Computed values

[HSE06@PBE] HfSSe [No. 12], free-standing 2D crystal, 3 layers: computed bandgap = 1.3 eV
[DFT-PBE] ZrGeO4 [Cmmm], (010) surface, 13.4 Å film (remark: doubtful: it includes the strain energy of another functional's geometry): surface formation energy = 0.9 J m-2
[PET-OMAD-S (machine-learned potential)] LaMo₆S₈ [No. 148], Cl_{S} (4-fold site), 1 in 16: substitutional energy = 0.5 eV
[DFT-PBEsol] ScAlN₂ [No. 115]: mean atomic volume = 12 Å^3/atom
[PBE+D3(BJ)] SnPt2Se6 [C2/m], Br substituting for Se (next to 3 Pt), 1 in 18: a-axis length = 11.46 Å, cell length b = 3.775 Å, unit-cell parameter c = 10.22 Å, ⟨d⟩ from the doped site to its 3 NNs = 2.675 Å, change in average atomic volume = 0.454 %
[PBE+D3(BJ)] BiSb₃Se₂Te₄ [No. 8]: mean atomic volume = 30 Å^3/atom
[DFT-PBE] Cu2ZnSnS4 [I-42m], neutral Zn-on-Sn antisite, 32-atom cell (remark: doubtful: the moment doesn't fit the electron count, so bands are partly filled on this k-mesh): total spin magnetic moment of the cell = 0.579 μ_B, maximum local spin moment = 0.038 μ_B
[HSE06@PBE] KAlMo₂O₈ [No. 164]: computed smallest valence-to-conduction band gap at the same k-point = 5.670 eV
[PET-OMat-S (machine-learned potential)] Pd₂Ni₃ [No. 12], (100) slab, 11.2 Å film: surface formation energy = 1.9 J m-2
[RPBE] CoNiSi₄ [No. 166]: DOS within ~0.4 eV of E_F = 0.198 states/eV per atom
[DFT-PBEsol] BaCu₂PAs [No. 107], (100) slab, 8.2 Å film: surface formation energy = 0.7 J m-2
[AM05] HfTiSi₄ [No. 22]: DOS within ~0.2 eV of E_F = 0.335 states/eV per atom